Crystal & Symmetry & Theory & Result \\
\hline
Na2LiGa3S3Se3 & P31m & DFT-PBE & crystal density 4.104 g/cm3; mean distance to the closest neighbouring atom 2.611 Å; lattice parameter a 6.430 Å; c-axis length 6.725 Å; average distance d_avg from Li to the 8 nearest atoms 3.002 Å; average distance d_avg from Na to the 8 nearest atoms 3.017 Å \\
Y₄Mg₂GeSb₃ & No. 38 & DFT-PBEsol & crystal density 5.629 g/cm3; mean distance to the closest neighbouring atom 2.935 Å; lattice parameter a 4.130 Å; b lattice parameter 11.20 Å; c-axis length 10.75 Å; average distance from Ge to the nearest atom 2.863 Å \\
zirconium tin hafnium oxide ZrSnHf₄O₁₂ & No. 23 & DFT-PBEsol & crystal density 4.204 g/cm3; mean distance to the closest neighbouring atom 1.941 Å; lattice parameter a 6.133 Å; b lattice parameter 10.66 Å; c-axis length 13.48 Å; average distance d_avg from Zr to the 4 nearest atoms 1.947 Å \\
Mg2HfTiO6 & P4/mmm & DFT-PBEsol & crystal density 5.101 g/cm3; mean distance to the closest neighbouring atom 2.096 Å; lattice parameter a 5.532 Å; c-axis length 3.947 Å; average distance d_avg from Mg to the 12 nearest atoms 2.775 Å \\
intermetallic Fe₂CoNi₂ & No. 44 & DFT-PBE & crystal density 8.510 g/cm3; mean distance to the closest neighbouring atom 2.489 Å; lattice parameter a 2.489 Å; b lattice parameter 3.573 Å; c-axis length 12.64 Å; average distance d_avg from Ni to the 12 nearest atoms 2.515 Å \\
cesium rubidium palladium chloride CsRbPdCl₆ & No. 216 & DFT-PBEsol & crystal density 3.550 g/cm3; mean distance to the closest neighbouring atom 2.594 Å; lattice parameter a 10.02 Å; average distance d_avg from Cs to the 12 nearest atoms 3.547 Å; average distance d_avg from Rb to the 12 nearest atoms 3.547 Å \\
ordered ZnSe₀.₁₂₅S₀.₃₇₅Te₀.₅ & No. 119 & DFT-PBEsol & crystal density 5.270 g/cm3; mean distance to the closest neighbouring atom 2.430 Å; lattice parameter a 8.151 Å; c-axis length 11.46 Å; average distance d_avg from Se to the 4 nearest atoms 2.465 Å; average distance d_avg from S to the 4 nearest atoms 2.380 Å \\
ordered AlAs₀.₅P₀.₅ & No. 115 & DFT-PBEsol & crystal density 3.069 g/cm3; mean distance to the closest neighbouring atom 2.399 Å; average distance d_avg from P to the 4 nearest atoms 2.384 Å; average distance d_avg from As to the 4 nearest atoms 2.441 Å \\
ordered Na₀.₅Li₀.₅Ta₀.₅Nb₀.₅O₃ & No. 146 & DFT-PBE & crystal density 5.651 g/cm3; mean distance to the closest neighbouring atom 1.976 Å; lattice parameter a 5.401 Å; c-axis length 13.95 Å; average distance d_avg from Li to the 6 nearest atoms 2.237 Å; average distance d_avg from Na to the 6 nearest atoms 2.437 Å \\
zirconium hafnium carbide ZrHf₅C₆ & No. 12 & DFT-PBE & crystal density 11.57 g/cm3; mean distance to the closest neighbouring atom 2.324 Å; lattice parameter a 17.11 Å; b lattice parameter 3.295 Å; c-axis length 5.704 Å; interaxial angle β in the conventional cell 109.5 ° \\
TaAgCu₂S₂Te₂ & No. 3 & DFT-PBE & crystal density 5.816 g/cm3; mean distance to the closest neighbouring atom 2.438 Å; lattice parameter a 5.823 Å; b lattice parameter 5.799 Å; c-axis length 6.229 Å; interaxial angle β in the conventional cell 93.64 ° \\
In4ScAlN6 & Cm & DFT-PBE & crystal density 5.762 g/cm3; mean distance to the closest neighbouring atom 2.075 Å; lattice parameter a 18.14 Å; b lattice parameter 3.485 Å; c-axis length 5.611 Å; interaxial angle β in the conventional cell 90.43 ° \\
intermetallic Zr₅AuSn₃ & No. 193 & DFT-PBE & crystal density 8.459 g/cm3; mean distance to the closest neighbouring atom 2.923 Å; lattice parameter a 8.771 Å; c-axis length 5.947 Å; average distance d_avg from Au to the 8 nearest atoms 2.884 Å \\
Au4CoCuSn2 & I4mm & DFT-PBEsol & crystal density 14.09 g/cm3; mean distance to the closest neighbouring atom 2.724 Å; lattice parameter a 4.861 Å; c-axis length 11.45 Å; average distance d_avg from Cu to the 10 nearest atoms 2.803 Å; average distance d_avg from Co to the 10 nearest atoms 2.793 Å \\
Nb₂Ti₂C₃N & No. 139 & DFT-PBEsol & crystal density 6.632 g/cm3; mean distance to the closest neighbouring atom 2.160 Å; lattice parameter a 4.361 Å; c-axis length 8.733 Å; average distance d_avg from N to the 6 nearest atoms 2.200 Å; average distance d_avg from C to the 6 nearest atoms 2.175 Å \\
Tl₂Na₈Cl₇FBr₂ & No. 6 & DFT-PBEsol & crystal density 3.608 g/cm3; mean distance to the closest neighbouring atom 2.760 Å; lattice parameter a 6.952 Å; b lattice parameter 4.012 Å; c-axis length 16.99 Å; interaxial angle β in the conventional cell 98.03 ° \\